Within r²SCAN+rVV10, the band of the bend of H bonded to Ge and Si (mixed with the bend of SiH bonded to three Si; the lower in wavenumber of 2 such; one mode per cell) at the reacting site after the step GeH3* → GeH* + H2(g) (at two bonded surface atoms (Si-GeH3 and Si-H)) on otherwise H-covered Si(110) (1.3 nm² cell) (remark: not checked against measurements; this method's intensities are noisy on Si and Ge, and weak ones by twofold or more; the product may have lower forms) is found to have an infrared intensity I⊥ (per cell, field perpendicular to the surface plane) of 0.4 km/mol.
The band of the torsion of OH bonded to Si (mixed with the rock of CH3 bonded to N; the highest in wavenumber of 3 such; one mode per cell) at the reacting site after the step O-H* + SiMe2(NMe2)2 → O-SiMe(NMe2)2* + CH4 on OH-terminated α-cristobalite SiO2(101) with 4.9 single Si-OH groups per nm² (1.6 nm² per periodic cell) was studied in rev-vdW-DF2 (remark: not checked against measurements; the product may have lower forms), where its infrared intensity I⊥ (per cell, field perpendicular to the surface plane) equals 33 km/mol.